Simulation summary

compound & symmetry & functional & calculated E_gap [eV] & measured \\
\hline
Nb3Te & Pm-3n, cubic & SCAN & 0.00 & band gap = 0 eV (A15, a metal, no gap) \\